First-principles data

neutral complex [Pb(C5H7O2)(OH)] in water, distorted trigonal pyramidal, singlet, ligand bound by 2 carbonyl O; ligand, in any protonation state: acetylacetonate
functional: B3LYP-D4/C-PCM with no outer waters
Pb–O (ligand carbonyl) bond distance: 2.363 Å
r(Pb-OH): 2.235 Å